zinc-blende GaP [F-43m], C on Ga's site, charge +1
functional: GGA-PBEsol
isotropic on-site force constant of C: 12.1 eV/Å²

zinc-blende GaAs, C_Ga, neutral, 1 unpaired electron
functional: GGA-PBEsol
remark: from a small supercell, whose images affect the defect strongly
minimum principal value of the onsite force-constant tensor Φ_ii of the carbon atom: 8.6 eV/Å²
intermediate principal value of the onsite force-constant tensor Φ_ii of the carbon atom: 8.6 eV/Å²
maximum principal value of the onsite force-constant tensor Φ_ii of the carbon atom: 9.2 eV/Å²

wurtzite ZnO [P63mc], C on O's site, neutral, 2 unpaired electrons
functional: GGA-PBEsol
remark: from a small supercell, whose images affect the defect strongly
minimum principal value of the onsite force-constant tensor Φ_ii of the carbon atom: 9.0 eV/Å²
intermediate principal value of the onsite force-constant tensor Φ_ii of the carbon atom: 9.8 eV/Å²
maximum principal value of the onsite force-constant tensor Φ_ii of the carbon atom: 14.4 eV/Å²

beta-Si3N4, C_N, 2c (on the threefold axis) N site, neutral, 1 unpaired electron
functional: GGA-PBEsol
minimum principal value of the onsite force-constant tensor Φ_ii of the carbon atom: 6.5 eV/Å²
intermediate principal value of the onsite force-constant tensor Φ_ii of the carbon atom: 35.6 eV/Å²
maximum principal value of the onsite force-constant tensor Φ_ii of the carbon atom: 35.6 eV/Å²

diamond cubic Si [Fd-3m], interstitial C, charge +1, 1 unpaired electron
functional: HSE06 hybrid DFT
remark: from a small supercell, whose images affect the defect strongly
minimum principal value of the onsite force-constant tensor Φ_ii of the carbon atom: 3.9 eV/Å²
intermediate principal value of the onsite force-constant tensor Φ_ii of the carbon atom: 26.6 eV/Å²
maximum principal value of the onsite force-constant tensor Φ_ii of the carbon atom: 26.9 eV/Å²

zinc-blende BP, C_B, charge +1
functional: GGA-PBEsol
isotropic on-site force constant of C: 18.8 eV/Å²

monoclinic HfO2, C_O, threefold O site, charge +4, C relaxed off the site, like an interstitial beside a vacancy
functional: GGA-PBEsol
minimum principal value of the onsite force-constant tensor Φ_ii of the carbon atom: 5.6 eV/Å²
intermediate principal value of the onsite force-constant tensor Φ_ii of the carbon atom: 39.3 eV/Å²
maximum principal value of the onsite force-constant tensor Φ_ii of the carbon atom: 47.0 eV/Å²

beta-Ga2O3 [C2/m], C on O's site, threefold (two tetrahedral Ga neighbors) O site, neutral, C relaxed off the site
functional: HSE06 hybrid DFT
minimum principal value of the onsite force-constant tensor Φ_ii of the carbon atom: 17.9 eV/Å²
intermediate principal value of the onsite force-constant tensor Φ_ii of the carbon atom: 25.4 eV/Å²
maximum principal value of the onsite force-constant tensor Φ_ii of the carbon atom: 27.3 eV/Å²